r2SCAN gives Cu2O:Na (N_Na = 10^17.5 cm⁻³, T_growth = 890 °C, anion share = 1) an acceptor binding energy of 0.145 eV and a log10(compensating charge concentration [cm^-3]) of 16.17.
HSE (33% exact exchange) gives c-GaN with 10^16.5 cm⁻³ of Mg incorporated during growth (1400 °C, anion share 1, 10^0 bar hydrogen) and a subsequent anneal at 800 °C (remark: hydrogen from H2 or its compound with the anion, whichever gives it the lower chemical potential) an acceptor binding energy of 0.351 eV.